Computed values

r2SCAN predicts that ScMg5 (space group P4/mmm) has an interband ε_2 at 3 eV of 5.8 and an interband ε_2 at 5 eV of 1.7.
r2SCAN predicts that Ti2NbGa (space group P4/mmm) has an interband ε_2 at 0.5 eV of 61, an interband ε_2 at 0.75 eV of 42, an interband ε_2 at 1 eV of 38, an interband ε_2 at 1.25 eV of 35, an interband ε_2 at 1.5 eV of 36 and an interband ε_2 at 2 eV of 22.